## trigonal Zr3V2CN4 (P3m1, No. 156)
PET-OMat-S (machine-learned potential) results
formation enthalpy: -1.00 eV per atom

## monoclinic Al2InBNP3 (Cm, No. 8)
LAK results
remark: doubtful: it includes the strain energy of another functional's geometry
formation enthalpy: -0.43 eV per atom